compound, system, method, remark, Arrhenius Ea for molecular desorption at 250 °C [eV], log10 k_des (k_des in s⁻¹) for desorption of the intact molecule at 150 °C, log10 k_des (k_des in s⁻¹) for desorption of the intact molecule at 250 °C, log10 k_des (k_des in s⁻¹) for desorption of the intact molecule at 350 °C, log10 k_des (k_des in s⁻¹) for desorption of the intact molecule at 450 °C
"amorphous Si3N4 film surface with NH2 and NH site densities of 4.3 and 4.3 nm⁻², respectively", "pyridine adsorbed, 1.16 nm² supercell", transition-state theory on ωB97M-V//r²SCAN+rVV10, not checked against measurements; one patch of a glass that a learned potential made; the slab has a lower form, 0.60, 9.8, 11.2, 12.1, 12.8